MACE-MPA-0 (machine-learned potential) gives MnFePtNi5 [P4/mmm] a GH of 99.94 GPa, a Hill Young's modulus EH of 256.2 GPa, an elastic modulus C11 of 281.1 GPa, an elastic modulus C12 of 153.1 GPa, an elastic modulus C13 of 151.3 GPa and an elastic modulus C33 of 287.2 GPa.
LDA gives Mg3SeTe2 [Imm2] (+2.25% biaxial strain in the (010) plane, other dimensions held) (remark: without LO-TO splitting) a top zone-centre optical mode of 274 cm-1.